Calculated properties

[DFT (r2SCAN)] cubic HfFeRhIn in F-43m, No. 216, neutral hafnium antisite on the iron site, supercell of 32 atoms (remark: doubtful): mean outward displacement of first-shell atoms from the defect site = 0.107 Å, largest atomic shift in the host crystal = 0.115 Å
[DFT (r2SCAN)] tetragonal ordered Sn0.125Ge0.25Si0.625 in I-42m, No. 121, neutral germanium monovacancy, supercell of 32 atoms: mean outward displacement of first-shell atoms from the defect site = -0.160 Å, largest atomic shift in the host crystal = 0.186 Å
[hybrid DFT (HSE06)] Mg3Cd3S4Te2 in Pm, neutral Te vacancy (site 1 of 2), 48-atom cell: mean outward displacement of first-shell atoms from the defect site = -0.230 Å, largest atomic shift in the host crystal = 0.751 Å
[DFT (r2SCAN)] tetragonal MgPt12Ga3 in P4/mmm, No. 123, neutral platinum antisite on the gallium site (site 2 of 2), supercell of 32 atoms: mean outward displacement of first-shell atoms from the defect site = 0.023 Å, largest atomic shift in the host crystal = 0.042 Å
[rVV10] monoclinic FeOBr in P2/c, No. 13, neutral iron monovacancy, supercell of 24 atoms: mean outward displacement of first-shell atoms from the defect site = 0.200 Å, largest atomic shift in the host crystal = 0.373 Å
[DFT (r2SCAN)] SnSi8C in P1, neutral Si vacancy (site 7 of 8), 30-atom cell: mean outward displacement of first-shell atoms from the defect site = -0.145 Å, largest atomic shift in the host crystal = 0.462 Å
[DFT (r2SCAN)] rhombohedral Cs5CuBi2 in R-3m, No. 166, neutral bismuth antisite on the copper site, supercell of 32 atoms: mean outward displacement of first-shell atoms from the defect site = 0.562 Å, largest atomic shift in the host crystal = 0.562 Å
[DFT (r2SCAN)] trigonal Ta2WN3 in P3, No. 143, neutral nitrogen monovacancy, supercell of 36 atoms: mean outward displacement of first-shell atoms from the defect site = -0.082 Å, largest atomic shift in the host crystal = 0.202 Å
[DFT (r2SCAN)] GeSi2 in Amm2, neutral Si vacancy (site 4 of 4), 36-atom cell: mean outward displacement of first-shell atoms from the defect site = -0.145 Å, largest atomic shift in the host crystal = 0.465 Å
[DFT (r2SCAN)] trigonal Ga6Al2N7P in P3m1, No. 156, neutral nitrogen monovacancy (site 4 of 7), supercell of 48 atoms: mean outward displacement of first-shell atoms from the defect site = -0.092 Å, largest atomic shift in the host crystal = 0.134 Å
[DFT (r2SCAN)] Sc3P in Pnma, neutral P vacancy, 32-atom cell: mean outward displacement of first-shell atoms from the defect site = -0.007 Å, largest atomic shift in the host crystal = 0.115 Å
[DFT (r2SCAN)] cubic Ti3SnH in Pm-3m, No. 221, neutral hydrogen monovacancy, supercell of 35 atoms: mean outward displacement of first-shell atoms from the defect site = -0.005 Å, largest atomic shift in the host crystal = 0.009 Å
[DFT (r2SCAN)] hexagonal Ti3Nb2Ge3 in P63/mcm, No. 193, neutral niobium antisite on the germanium site, supercell of 32 atoms: mean outward displacement of first-shell atoms from the defect site = 0.045 Å, largest atomic shift in the host crystal = 0.247 Å
[DFT-PBEsol] trigonal K2GeF6 in P-3m1, No. 164, neutral fluorine monovacancy, supercell of 27 atoms: mean outward displacement of first-shell atoms from the defect site = -0.071 Å, largest atomic shift in the host crystal = 0.204 Å
[DFT-PBEsol] Pb2SSe in Pm, neutral S vacancy (site 2 of 3), 24-atom cell: mean outward displacement of first-shell atoms from the defect site = -0.033 Å, largest atomic shift in the host crystal = 0.125 Å
[DFT (r2SCAN)] orthorhombic ordered Ga0.375Al0.625P in Amm2, No. 38, neutral phosphorus monovacancy (site 6 of 6), supercell of 32 atoms: mean outward displacement of first-shell atoms from the defect site = -0.165 Å, largest atomic shift in the host crystal = 0.180 Å
[DFT (r2SCAN)] tetragonal LaHf2Pd9 in P4/mmm, No. 123, neutral hafnium antisite on the palladium site (site 3 of 4), supercell of 24 atoms: mean outward displacement of first-shell atoms from the defect site = 0.022 Å, largest atomic shift in the host crystal = 0.054 Å
[DFT (r2SCAN)] trigonal Ca2PdAu3In2 in P3m1, No. 156, neutral gold monovacancy (next to 3 Au, 4 Ca, 3 In and 1 Pd), supercell of 32 atoms: mean outward displacement of first-shell atoms from the defect site = -0.013 Å, largest atomic shift in the host crystal = 0.215 Å
[DFT (r2SCAN)] cubic NaLuPd6O8 in Pm-3, No. 200, neutral palladium monovacancy, supercell of 32 atoms: mean outward displacement of first-shell atoms from the defect site = 0.074 Å, largest atomic shift in the host crystal = 0.258 Å
[DFT (r2SCAN)] RhPtAl2 in Cmmm, neutral Rh-on-Al antisite, 32-atom cell: mean outward displacement of first-shell atoms from the defect site = 0.006 Å, largest atomic shift in the host crystal = 0.192 Å
[DFT (r2SCAN)] tetragonal Mg6LaSc in P4/mmm, No. 123, neutral scandium antisite on the lanthanum site, supercell of 32 atoms: mean outward displacement of first-shell atoms from the defect site = -0.078 Å, largest atomic shift in the host crystal = 0.122 Å
[DFT (r2SCAN)] tetragonal Zr2NbCN2 in I4/mmm, No. 139, neutral niobium monovacancy, supercell of 30 atoms: mean outward displacement of first-shell atoms from the defect site = 0.075 Å, largest atomic shift in the host crystal = 0.154 Å
[DFT-PBEsol] tetragonal Fe6AlSn in P4/mmm, No. 123, neutral tin monovacancy, supercell of 32 atoms: mean outward displacement of first-shell atoms from the defect site = -0.131 Å, largest atomic shift in the host crystal = 0.274 Å
[DFT (r2SCAN)] triclinic CsH2N in P1, No. 1, neutral cesium monovacancy, supercell of 52 atoms: mean outward displacement of first-shell atoms from the defect site = -0.093 Å, largest atomic shift in the host crystal = 1.078 Å